DFT-r2SCAN predicts that Si-site Mg at the Si-core 90° partial (Shockley type, basal plane) in SiC (P6$_3$mc, hexagonal) (4H polytype, Burgers vector 1/3⟨1-100⟩, line along ⟨11-20⟩, glide plane (0001), core structure: glide set, with the single-period reconstruction, one defect per 12.3 Å of line) (remark: not checked against measurements) has a transition level above the bulk valence band (+1/0, at the core) of 0.62 eV, a transition level above the bulk valence band (0/-1, at the core) of 1.52 eV, a transition level above the bulk valence band (-1/-2, at the core) of 1.66 eV, a transition level above the bulk valence band (+1/0, in the bulk) of 0.06 eV, a transition level above the bulk valence band (0/-1, in the bulk) of 0.43 eV and a transition level above the bulk valence band (-1/-2, in the bulk) of 0.89 eV.
DFT-r2SCAN gives gold interstitial at the extrinsic Frank partial in Si (Fd-3m, cubic) (Burgers vector 1/3⟨111⟩, line along ⟨110⟩, fault plane (111), core structure: 5/7 ring, with every atom fourfold, one defect per 15.4 Å of line) (remark: not checked against measurements) a transition level above the bulk valence band (+1/0, at the core) of 0.34 eV, a transition level above the bulk valence band (+1/0, in the bulk) of 0.68 eV and a transition level above the bulk valence band (0/-1, in the bulk) of 0.70 eV.
DFT-r2SCAN gives Se replacing N at an edge-type threading dislocation with an a-type Burgers vector in AlN (P6$_3$mc, hexagonal) (Burgers vector 1/3⟨11-20⟩, line along [0001], glide plane (1-100), core structure: 4 ring, one defect per 10.0 Å of line) (remark: not checked against measurements) a transition level above the bulk valence band (+1/0, at the core) of 2.68 eV and a transition level above the bulk valence band (+1/0, in the bulk) of 4.60 eV.
HSE06 on r²SCAN geometries predicts that Fe_B at the As core of the 30° Shockley partial dislocation in BAs (F-43m, cubic) (Burgers vector 1/6⟨112⟩, line along ⟨110⟩, glide plane (111), core structure: glide set, with its core atoms paired along the line, one defect per 13.5 Å of line) (remark: not checked against measurements; includes the potential of a charged line, which depends on the cell) has a transition level above the bulk valence band (0/-1, at the core) of 0.53 eV and a transition level above the bulk valence band (-1/-2, at the core) of 0.84 eV.